First-principles data

According to r²SCAN+rVV10, a random alloy of InxGa1−xAs (x = 0.378) (space group F-43m, cubic) has a formation energy from the elements of -0.39 eV atom⁻¹.
According to r²SCAN+rVV10, TaNi2Te2S (space group P21/m, monoclinic) has a formation energy from the elements of -0.51 eV atom⁻¹.
At the r2SCAN level, dizirconium silicide (space group I4/mcm, tetragonal) shows a formation energy from the elements of -0.83 eV atom⁻¹. Experimentally, it has a formation enthalpy of -50 kcal/mol (CuAl2 type, 298 K).
At the r2SCAN level, a random alloy of (AgxCu1−x)2CdGeS4 (x = 0.625) (space group Pmn21, orthorhombic) shows a formation energy from the elements of -0.47 eV atom⁻¹.
According to r²SCAN+U, a random alloy of NixFe1−xCO3 (x = 0.25) (space group R-3c, rhombohedral) has a formation energy from the elements of -1.58 eV atom⁻¹.
At the r2SCAN level, a random alloy of (CoxIr1−x)2Al9 (x = 0.75) (space group P21/c, monoclinic) shows a formation energy from the elements of -0.35 eV atom⁻¹.
At the r²SCAN+U level, a random alloy of VxPd1−xF3 (x = 0.75) (space group C2/c, monoclinic) shows a formation energy from the elements of -2.78 eV atom⁻¹.
According to r2SCAN, a random alloy of Ba(YxLa1−x)2PdO5 (x = 0.75) (space group P4/mbm, tetragonal) has a formation energy from the elements of -2.93 eV atom⁻¹.
According to r²SCAN+rVV10, Ag2Ga2Te3Se (space group C2, monoclinic) has a formation energy from the elements of -0.35 eV atom⁻¹.
According to r²SCAN+rVV10, a random alloy of MoxZr1−xSe2 (x = 0.95) (space group R3m, rhombohedral) has a formation energy from the elements of -0.77 eV atom⁻¹.
According to r²SCAN+rVV10, a random alloy of W(S1−xOx)2 (x = 0.372) (space group R3m, rhombohedral) has a formation energy from the elements of -1.30 eV atom⁻¹.
According to r2SCAN, orthorhombic indium tungstate has a formation energy from the elements of -2.17 eV atom⁻¹.